* MgCdSe2 (P4/mmm): WC formation energy -0.9 eV per atom
* aluminum selenide (I4<sub>1</sub>md): GGA-PBEsol mean electronic relative permittivity 5.298, long-wavelength refractive index (mean over directions) 2.302, birefringence (extraordinary less ordinary index) -0.066
* InLuOY<sub>2</sub> (P4/mmm): r²SCAN resistivity from phonons at 300 K (in the basal plane) 41.83 μΩ cm, resistivity from phonons at 300 K (along c) 43.28 μΩ cm, electrons' mean free path at 300 K 4.045 nm
* Au<sub>2</sub>OP<sub>2</sub>Se<sub>3</sub> (Cm): r²SCAN+D3(BJ) density of states within about 0.2 eV of the Fermi level 0.211 states/eV per atom